Computed values

With PET-OMat-S (machine-learned potential), we obtain for Zn substituting for Co in CoNiSi4 in Pmmn (1 in 4) an energy of substitution of 3.2 eV.